At the EAM (force field) level, Ti6Mo2AlCo3 [Cmmm] shows an average volume per atom of 15.7 Å³/atom.